Computed values

Calculations on K2SrVB5O12 (P2_1, No. 4) with r2SCAN meta-GGA yield a formation energy from the elements of -2.70 eV/atom.
Calculations on Sc3Hf2TiN6 (C2/m) with r2SCAN meta-GGA yield a Hf–N nearest-neighbor distance of 2.18 Å, a Ti–N nearest-neighbor distance of 2.20 Å and a Sc–N nearest-neighbor distance of 2.21 Å.
With r2SCAN meta-GGA, we obtain for ScHf4In (Cmmm) a calculated E_gap with SO coupling of 0.00 eV.
Calculations on Sc5SnSe4 (I4/m, No. 87) with r2SCAN meta-GGA yield a V_zz(Sn) of 0.72 ×10²¹ V/m², an EFG asymmetry parameter η at the Sn site of 0.00, a V_zz(Se) of -1.01 ×10²¹ V/m² and an EFG asymmetry parameter η at the Se site of 0.03.
Calculations on SmCr2Si2 (I4/mmm, No. 139) with r2SCAN meta-GGA yield a Sm-5d N(E_F) per eV per Sm atom of 0.43, a Cr-3d N(E_F) per eV per Cr atom of 0.53 and a Si-3p N(E_F) per eV per Si atom of 0.21.
Calculations on NbPt2Cu (P4/mmm, No. 123) with r2SCAN meta-GGA yield a worst-axis ρ_0λ of 10.8 ×10⁻¹⁶ Ω m².
Calculations on AuCu3-type GdSn3 with r2SCAN meta-GGA yield a Gd–Sn nearest-neighbor distance of 3.33 Å.
With r2SCAN+rVV10, we obtain for RbHgSnTe3 (Cmcm, No. 63) a calculated E_g of 0.00 eV.
Calculations on AgAlSiSe4 (I-4, No. 82) with r2SCAN+rVV10 yield an energy spacing of the two uppermost valence bands of 0.64 eV.
With r2SCAN meta-GGA, we obtain for OsCd2H6 (Fm-3m, No. 225) an energy above the convex hull of 0.0 meV atom⁻¹, a cohesive energy per atom of 2.70 eV/atom, a mass per unit volume of 8.42 g/cm^3 and an energy of formation including the spin-orbit interaction of 0.003 eV/atom.
Calculations on Cu2Fe5(PO4)6 (P-1, No. 2) with r2SCAN+U yield a hole mass along the b-axis of 30 mₑ.
Calculations on Rb4YAc3O8 (R-3m, No. 166) with r2SCAN meta-GGA yield a formation energy from the elements of -2.77 eV/atom.
Calculations on Mg8Ga3Sn2 (Cmmm, No. 65) with r2SCAN meta-GGA yield a Ga-4s N(E_F) per eV per Ga atom of 0.086, a Ga-4p N(E_F) per eV per Ga atom of 0.58, a Sn-5s N(E_F) per eV per Sn atom of 0.016 and a Sn-5p N(E_F) per eV per Sn atom of 0.44.
Calculations on MgCdGe2P4 (I-4, No. 82) with r2SCAN meta-GGA yield a bulk elastic modulus of 73 GPa.
With r2SCAN meta-GGA, we obtain for TbNi10Si2 (P4/nmm, No. 129) an average Bader charge of Tb of 1.62 e, an average Bader charge of Ni of -0.24 e and an average Bader charge of Si of 0.37 e.
With r2SCAN meta-GGA, we obtain for Ba2Zn4Ge3Bi (P-4m2) a Zn–Ge nearest-neighbor distance of 2.50 Å, a Zn–Bi nearest-neighbor distance of 2.79 Å and a Ba–Zn nearest-neighbor distance of 3.43 Å.
Calculations on K4IrO5 (I4, No. 79) with r2SCAN meta-GGA yield an atomisation energy per atom including spin-orbit effects of 3.75 eV/atom.
Calculations on LiPaTiSe4 (Imma, No. 74) with r2SCAN+rVV10 yield an absolute value of the nuclear quadrupole coupling constant of titanium of 19.1 MHz and a highest Ti NQR frequency of 3.91 MHz.
Calculations on Sr3Pu2HfAs6 (C2/m, No. 12) with r2SCAN+rVV10 yield an energy above the convex hull of 6 meV atom⁻¹, a cohesive energy per atom of 4.52 eV/atom, a mass per unit volume of 7.17 g/cm^3 and an energy of formation including the spin-orbit interaction of -1.342 eV/atom.
Calculations on Mg5P8 (C2/m, No. 12) with r2SCAN shifted to the HSE06 gap yield a calculated blueshift of the absorption onset from the bandgap of 0.97 eV, a photon energy at which the direct absorption coefficient reaches 10 μm⁻¹ of 2.57 eV, an absorption coefficient at 589 nm from direct transitions of 0.84 per μm and a limiting efficiency of a 0.5-micrometre-thick solar cell based on the direct absorption spectrum of 11.2 %.
With r2SCAN+rVV10, we obtain for C16H16Au2Cl4CuN10 (C2/m) a total magnetic moment per atom of 0.00 μ_B/atom.
With r2SCAN+rVV10, we obtain for Rb3La3HfS8 (R-3m) a m*_DOS (electrons) of 0.77 mₑ, an effective density of states in the conduction band at 300 K of 1.7e+19 per cm³, an energy difference between the first and second conduction bands of 0.41 eV, an effective hole mass of 1.8 mₑ, a m*_DOS,h of 3.5 mₑ and a valence-band effective DOS at 300 K of 1.7e+20 per cm³.
Calculations on Cs2Cu3FeF12 (P1, No. 1) with r2SCAN+U yield a Cu–F nearest-neighbor distance of 1.88 Å, a Fe–F nearest-neighbor distance of 1.91 Å and a Cs–F nearest-neighbor distance of 3.04 Å.
With r2SCAN meta-GGA, we obtain for Ba3LaInW2O12 (R3m) an energy above the convex hull of 50 meV atom⁻¹, a cohesive energy per atom of 6.13 eV/atom, a mass per unit volume of 7.77 g/cm^3 and an energy of formation including the spin-orbit interaction of -2.834 eV/atom.
With r2SCAN+rVV10, we obtain for TiNb2Se4S2 (R3m) a magnetization of 0.11 T and a P(E_F) of -47 %.
With r2SCAN meta-GGA, we obtain for Pd7Zn (I4/mmm, No. 139) a Pd 4d electron count per atom (filled states) of 9.3, an occupied Pd 4d band centre relative to E_F of -2.55 eV, a Zn 3d electron count per atom (filled states) of 10 and an occupied Zn 3d band centre relative to E_F of -6.94 eV.
Calculations on ErCo2Si2 (I4/mmm) with r2SCAN meta-GGA yield a CIELAB lightness of 72, a CIELAB a* of 6, a CIE b* of 4 and a metric chroma C*_ab of 7.
Calculations on SrLaAgTeSe2 (Cmcm, No. 63) with r2SCAN+rVV10 yield an effective hole mass parallel to a of 0.27 mₑ, an effective hole mass along the crystallographic c axis of 1.3 mₑ and a hole mass along the b-axis of 50 mₑ.
With HSE06 hybrid DFT, we obtain for La2NiHfS5 (Cmc21) a calculated E_g of 0.43 eV.
With r2SCAN meta-GGA, we obtain for Ti6MnFe (I4/mmm) a Drude plasma energy ħΩ_p of 3.12 eV, an rms band velocity at the Fermi level of 2.75 ×10⁵ m/s, a bulk resistivity × electron mean free path of 15.2 ×10⁻¹⁶ Ω m², a lowest Drude plasma frequency of 2.12 eV, a largest principal value of ω_p of 3.52 eV and a figure of merit ρλ along the optimal transport axis of 11.9 ×10⁻¹⁶ Ω m².
With r2SCAN meta-GGA, we obtain for ZnGa8Al5 (I-4, No. 82) an ε_2 at 0.5 eV excluding the intraband (Drude) term of 247, an ε_2 at 0.75 eV excluding the intraband (Drude) term of 148, an ε_2 at 1 eV excluding the intraband (Drude) term of 111, an ε_2 at 1.25 eV excluding the intraband (Drude) term of 74, an ε_2 at 1.5 eV excluding the intraband (Drude) term of 55 and an ε_2 at 2 eV excluding the intraband (Drude) term of 38.
With r2SCAN meta-GGA, we obtain for SrMgCu2Ga2 (P-3m1, No. 164) a σ_abs/V for a small spherical nanoparticle in water at λ = 400–700 nm of 19 μm²/μm³ and a σ_abs/V for a small spherical nanoparticle in water at λ = 700–1350 nm of 3.3 μm²/μm³.